Simulation summary

| crystal | space group | method | atomic volume [A^3/atom] |
|---|---|---|---|
| half-Heusler LiMgP | F-43m | GGA-PBEsol | 17.7 |
| Hf2Zr2O | P4/mmm | LAK | 19.3 |
| LaRu2GeP | I4mm | GGA-PBEsol | 17.4 |
| BaSrCdB2O6 | Cm | HSE06 hybrid DFT | 13.1 |